Calculated properties

Q: What does r2SCAN give for RhPdNi2Ge2 (P4mm)?
A: The DOS near E_F (about ±0.2 eV) is 0.377 states/eV per atom, the direction-averaged ω_p is 3.718 eV, the intraband plasma frequency ω_p (E ∥ ab) is 3.876 eV, the ħω_p,c is 3.380 eV, the orientationally averaged ρλ figure of merit is 16.14 10⁻¹⁶ Ω m² and the ρλ figure of merit for basal-plane transport is 15.05 10⁻¹⁶ Ω m².

Q: What does optPBE-vdW give for Re3S5Se (P3m1)?
A: The DOS near E_F (about ±0.2 eV) is 1.072 states/eV per atom.

Q: What does optB86b-vdW give for Fe5Al4Si (P4/mmm) (under biaxial strain of -3% in the (110) plane)?
A: The DOS near E_F (about ±0.2 eV) is 0.999 states/eV per atom, the spin polarization near the Fermi level is -42.84 % and the highest spin moment of any atom is 0.671 Bohr magnetons.

Q: What does r²SCAN+SOC give for Sc4As3Se (Cmmm)?
A: The DOS near E_F (about ±0.2 eV) is 0.242 states/eV per atom.